1. Co₃FeSr₄N₈ (space group Cm, #8): DFT (r2SCAN) ρ_calc 5.193 g/cm³, average distance from each atom to its closest neighbor 1.950 Å, a 10.98 Å, lattice constant b 5.519 Å, c-axis lattice parameter 7.339 Å, angle between the a and c axes of the conventional cell 90.29 degrees
2. Ga₂AlIn₂As₄Sb (space group Cm, #8): hybrid DFT (HSE06) ρ_calc 5.180 g/cm³, average distance from each atom to its closest neighbor 2.508 Å, a 21.83 Å, lattice constant b 4.197 Å, c-axis lattice parameter 5.943 Å, angle between the a and c axes of the conventional cell 105.8 degrees
3. Mg2Au3Ag2Hg2 (space group Cm): DFT (PBEsol) ρ_calc 13.04 g/cm³, average distance from each atom to its closest neighbor 2.851 Å, a 9.543 Å, lattice constant b 4.023 Å, c-axis lattice parameter 8.908 Å, angle between the a and c axes of the conventional cell 110.7 degrees
4. Zr₅GeN₈ (space group I-4, #82): hybrid DFT (HSE06) ρ_calc 6.813 g/cm³, average distance from each atom to its closest neighbor 2.080 Å, a 6.717 Å, c-axis lattice parameter 6.922 Å, mean nearest-neighbour (NN) distance of zirconium for a coordination number of 8 2.378 Å, mean nearest-neighbour (NN) distance of germanium for a coordination number of 8 2.341 Å
5. Mg4CuAu2Ge (space group C2/m): DFT (r2SCAN) ρ_calc 7.597 g/cm³, average distance from each atom to its closest neighbor 2.775 Å, a 15.28 Å, lattice constant b 4.560 Å, c-axis lattice parameter 7.989 Å, angle between the a and c axes of the conventional cell 99.78 degrees
6. SnCa₂Ba₄GeTe₈ (space group C2/m, #12): hybrid DFT (HSE06) ρ_calc 5.154 g/cm³, average distance from each atom to its closest neighbor 3.255 Å, a 16.34 Å, lattice constant b 9.411 Å, c-axis lattice parameter 9.454 Å, angle between the a and c axes of the conventional cell 125.3 degrees
7. HfZnMgO₄ (space group Cm, #8): hybrid DFT (HSE06) ρ_calc 6.144 g/cm³, average distance from each atom to its closest neighbor 1.957 Å, a 11.21 Å, lattice constant b 3.263 Å, c-axis lattice parameter 5.121 Å, angle between the a and c axes of the conventional cell 106.5 degrees
8. Cd₃CuSc₃Si₂ (space group P-62m, #189): DFT (r2SCAN) ρ_calc 5.858 g/cm³, average distance from each atom to its closest neighbor 2.727 Å, a 6.897 Å, c-axis lattice parameter 4.073 Å, mean nearest-neighbour (NN) distance of cadmium for a coordination number of 12 2.968 Å